- (0001) face of wurtzite-structure ZnO after hydroxylation, carrying 5.6 OH bridges per nm², surface Zn atom (bonded to 4 O; 1.3 Å below the adsorbate-free surface's top heavy atom; one of 3 alike) beside intact adsorbed Hf(NMe2)4, areal coverage of 0.92 per square nanometer: HSE06 ΔSCF on r²SCAN+rVV10 geometries (remark: its lab check passed, but had no case like this; the slab has an unscreened polarization field; the slab's own field lowers the top's lines by roughly 0.2 eV against the substrate's; its calibration, in a metal, may not carry over; a bond of the surface opens; less sure, as electrons probably drifted into a level that the hole pulls down) Zn 2p3/2 BE (vs. E_vac of the adsorbate-free surface, one-point calibration to experiment) 1024.61 eV